R-phase FeBiO3, gap: HSE06, wavelength: 257, period: 100, width: 30, height: 150 by r2SCAN with the gap of HSE06, with independent particles -> film's refractive index n at 257 nm 2.96, film's extinction coefficient k at 257 nm 0.71